Calculated properties

| formula | space group | functional | mean electron effective mass [m_e] |
|---|---|---|---|
| ordered AgAl0.5Ga0.5S2 | I-42m | DFT (r2SCAN) | 0.22 |
| Pb4CdSe5 | I4/mmm | HSE12s | 0.21 |